{"formula": "alpha-cristobalite SiO2 (101) surface carrying 4.9 × 10¹⁴ single silanols/cm²", "case": "band of the Si-O stretch of OH bonded to Si (mixed with the motion of the slab's own bonds; the lower in wavenumber of 2 such; one mode per cell) at the reacting site after the step O-H* + Hf(MeCp)2Me(OMe) → O-Hf(MeCp)2(OMe)* + CH4, cell area 1.6 nm²", "xc": "DFT (PBEsol)", "remark": "not checked against measurements; the product may have lower forms; rough, from few k-points", "IIR per cell (in-plane, x + y) [km/mol]": 16}
{"formula": "Si(100)-(2×1):H with one H bonded to each Si of every dimer", "case": "band of the Si-B stretch of B bonded to two Cl and Si (mixed with the symmetric B-Cl stretch of Cl bonded to B; one mode per cell) at the reacting site after the step Si-H* + BCl3 → Si-BCl2* + HCl, cell area 1.2 nm²", "xc": "rev-vdW-DF2", "remark": "not checked against measurements; the product may have lower forms", "IR intensity per cell with the field normal to the surface [km/mol]": 42}